DFT results

According to HSE06 hybrid DFT, Al on Si's site with added H near the interface of nitrided SiO2 on 4H-SiC(11-20) (2.1 Å into the 4H-SiC from interface 1) (remark: one site in one model; its depth differs with its charge; not checked against measurements) has a binding energy (positive if bound) relative to a free H atom (charge 0 before and after) of 4.29 eV, a binding energy (positive if bound) relative to a free H atom (Fermi level at the VBM of 4H-SiC) of 4.29 eV, a binding energy (positive if bound) relative to a free H atom (Fermi level at mid-gap of 4H-SiC) of 2.99 eV and a binding energy (positive if bound) relative to a free H atom (Fermi level at the CBM of 4H-SiC) of 1.43 eV.